Calculated properties

At the SCAN+rVV10 level, PtBa6S5 in C2/m, no. 12 (remark: doubtful: it includes the strain energy of another functional's geometry) shows a formation energy from the elements of -2.19 eV/atom. According to mTASK, NaNdSe2 in R-3m has a total magnetic moment per atom of 0.75 μB/atom. At the HSE06 level, SnHf3O8 in P-43m, no. 215 shows an average volume per atom of 10.9 Å³/atom. At the HSE06 level, a neutral N-site vacancy (next to 1 Cr and 5 Ti) in CrTi2CN2 in I4mm, no. 107 (pure-element reservoirs, 30-atom supercell) (remark: not the ground state; doubtful: it includes the strain energy of another functional's geometry) shows an E_form of 2.66 eV. According to PBEsol, W-site Fe in tungsten diphosphide (WP2) in Cmc21, no. 36 (substitution level 1/12) has a near-Fermi-level density of states (DOS, window half-width ≈ 0.4 eV) of 0.224 states/eV per atom, a spin polarisation in the vicinity of the Fermi level of -0.40 %, a net magnetic moment of the simulation cell (spin only) of 0.762 μB and a max. atomic spin moment m_s of 0.735 μB. At the BEEF-vdW level, Se-site Bi (site 1 of 2) in ordered PbS0.625Se0.375 in P-1, no. 2 (substitution level 1/6) (remark: doubtful) shows a net magnetic moment of the simulation cell (spin only) of 0.166 μB and a max. atomic spin moment m_s of 0.034 μB. At the HSE06 level, the (010) surface plane of Hg2MgTe3 in Cc, no. 9 (20.6 Å thick film) shows an ionization potential of 5.53 eV. At the r2SCAN level, the (11-20) surface plane of HfSrP2 in R3m, no. 160 (5.7 Å thick film) shows a calculated VBM–CBM gap of 0.27 eV. According to r2SCAN, a neutral Ti-site vacancy (site 3 of 3) in Nb2Ti3CN4 in I4mm, no. 107 (pure-element reservoirs, 50-atom supercell) (remark: doubtful) has an E_form of 2.66 eV. At the r2SCAN level, Mg2Cd2Hg4Te3Se5 in I4mm (remark: doubtful: the cell and its end members may not have kept one structure) shows a formation energy referenced to the P4mm phases of MgCdHg2Te4 and MgCdHg2Se4 of 43.89 meV atom⁻¹. At the LDA level, a two-dimensional structure of ZrS2I2 shows an electron affinity of 4.87 eV. At the LDA level, GaPdY2 in Fm-3m, no. 225 shows a c44 of 36.81 GPa, a VRH Poisson's ratio of 0.378, a polycrystalline longitudinal elastic wave velocity v_l of 4.225 km/s, an isotropic aggregate V_S of 1.872 km/s and a θ_D from the mean sound velocity of 228.4 K.